DFT results

rev-vdW-DF2 gives the dissociation of adsorbed PF₂O into adsorbed PF₂ and O on Rh(100) a O-P distance in the transition state (breaking bond) of 2.00 Å, a magnitude of the transition state's imaginary frequency (rigid slab) of 175 cm-1, a net Bader charge on the adsorbate in the transition state of -0.62 e and a zero-point correction to the forward barrier of -0.05 eV.